Simulation summary

Compound & Symmetry & Functional & Result \\
\hline
LiBC & P63/mmc & r2SCAN shifted to the HSE06 gap & refractive index at long wavelengths 3.05; electronic permittivity 9.31; refractive index at 589 nm 4.98; birefringence at long wavelengths 0.457; birefringence at 589 nm 1.531; onset of direct absorption at 1 per μm 1.94 eV \\
AlSiPo & R-3m & r2SCAN shifted to the HSE06 gap + SOC & refractive index at long wavelengths 3.14; electronic permittivity 9.87; refractive index at 589 nm 3.78; birefringence at long wavelengths 0.231; birefringence at 589 nm 0.343; onset of direct absorption at 1 per μm 1.87 eV \\
Cs$_3$H$_2$Br & P$\bar{3}$m1, no. 164 & r2SCAN+rVV10 shifted to the HSE06 gap & refractive index at long wavelengths 1.67; electronic permittivity 2.79; refractive index at 589 nm 1.71; birefringence at long wavelengths 0.010; birefringence at 589 nm 0.013; Abbe number 22 \\
Na$_3$LiTi$_2$F$_{12}$ & P$\bar{4}$2$_1$c, no. 114 & r2SCAN shifted to the HSE06 gap & refractive index at long wavelengths 1.47; electronic permittivity 2.17; refractive index at 589 nm 1.49; birefringence at long wavelengths 0.002; birefringence at 589 nm 0.002; Abbe number 52 \\
Ba2Gd(BO3)2Cl & P21/m & r2SCAN shifted to the HSE06 gap & refractive index at long wavelengths 1.75; electronic permittivity 3.08; refractive index at 589 nm 1.78; birefringence at long wavelengths 0.067; birefringence at 589 nm 0.070; Abbe number 53 \\
Sc2O2Se & I4/mmm & r2SCAN shifted to the HSE06 gap & refractive index at long wavelengths 2.56; electronic permittivity 6.54; refractive index at 589 nm 2.74; birefringence at long wavelengths 0.292; birefringence at 589 nm 0.385; onset of direct absorption at 1 per μm 3.09 eV \\
TlAgPuCl$_5$ & C2/c, no. 15 & r2SCAN+rVV10 shifted to the HSE06 gap & refractive index at long wavelengths 1.82; electronic permittivity 3.30; refractive index at 589 nm 1.85; birefringence at long wavelengths 0.050; birefringence at 589 nm 0.053; Abbe number 37 \\
UCs3Br2Cl6 & C2/m, No. 12 & r2SCAN+U shifted to the HSE06 gap & refractive index at long wavelengths 1.73; electronic permittivity 3.01; refractive index at 589 nm 2.02; birefringence at long wavelengths 0.103; birefringence at 589 nm 0.299; onset of direct absorption at 1 per μm 2.04 eV \\